| Compound | Theory | Remark | Energy of substitutional Ru relative to the lowest-energy Ru configuration there [eV] | Energy of the Ru_Ir–v_Ir pair above the most favourable Ru configuration there [eV] |
|---|---|---|---|---|
| Ru diffusion along the Σ7 (321)[-111] symmetric tilt grain boundary in fcc Ir | GGA-PBEsol | the same calculation in r2SCAN missed its lab check | 0.00 | 1.56 |